{"compound": "Mn5Rh4Au4Si", "space_group": "Cmmm", "method": "r²SCAN", "ρ [g cm⁻³]": 11.98, "decomposition energy (negative if stable) [meV atom⁻¹]": 15, "E_coh per atom [eV per atom]": 4.49, "N(E_F) [per eV per atom]": 0.29}
{"compound": "cubic PaCo₂Sn", "space_group": "Fm-3m", "method": "r²SCAN", "ρ [g cm⁻³]": 11.14, "decomposition energy (negative if stable) [meV atom⁻¹]": 75, "E_coh per atom [eV per atom]": 4.99, "N(E_F) [per eV per atom]": 0.47}
{"compound": "Ti2VC3", "space_group": "C2/m", "method": "r²SCAN", "ρ [g cm⁻³]": 5.23, "decomposition energy (negative if stable) [meV atom⁻¹]": 18, "E_coh per atom [eV per atom]": 6.98, "N(E_F) [per eV per atom]": 0.36}
{"compound": "trigonal K₃Ba₅Pt₄Zn₃C₁₂P", "space_group": "P3m1", "method": "r²SCAN+rVV10", "ρ [g cm⁻³]": 5.43, "decomposition energy (negative if stable) [meV atom⁻¹]": 24, "E_coh per atom [eV per atom]": 5.39, "N(E_F) [per eV per atom]": 0.31}